2H-MoS₂:F (P63/mmc, [F] = 3.7×10²⁰ cm⁻³, 1% of S sites), bulk layered crystal, periodic array of neutral dopants, at the undoped r2SCAN+rVV10 lattice, site symmetry m / r2SCAN+rVV10 (remark: not checked against measurements; another form is close in energy, and other methods may prefer it) / average relative change in lattice parameter for an unconstrained cell: -0.041 % / (c − c₀)/c₀ expected on cell optimisation: -0.037 % / lattice strain perpendicular to the c axis upon cell relaxation: -0.043 % / Δa/a per unit doping concentration: -1.11 Å3 / calculated strain-induced band-gap shift (dopant lattice strain only): -0.001 eV
heavily aluminum-doped ZnTe (F-43m, 1.1×10²¹ dopant atoms/cm³ on 6.25% of the zinc sites), neutral dopants in a periodic supercell, undoped r2SCAN+rVV10 lattice parameters / r2SCAN meta-GGA (remark: not checked against measurements; rough, as the carriers share unlike valleys) / average relative change in lattice parameter for an unconstrained cell: 0.415 % / Δa/a per unit doping concentration: 3.73 Å3 / calculated strain-induced band-gap shift (dopant lattice strain only): -0.064 eV
GaAs (F-43m) with Mn on 3.12% of the Ga sites (6.9×10²⁰ cm⁻³), periodic array of neutral dopants, at the undoped r2SCAN lattice, site symmetry -43m / r2SCAN meta-GGA / average relative change in lattice parameter for an unconstrained cell: 0.048 % / Δa/a per unit doping concentration: 0.70 Å3
InAs (F-43m) with B replacing 1.56% of the In atoms (2.8×10²⁰ cm⁻³), neutral dopants in a periodic supercell, undoped r2SCAN+rVV10 lattice parameters / r2SCAN meta-GGA (remark: not checked against measurements) / average relative change in lattice parameter for an unconstrained cell: -0.328 % / Δa/a per unit doping concentration: -11.82 Å3 / calculated strain-induced band-gap shift (dopant lattice strain only): 0.054 eV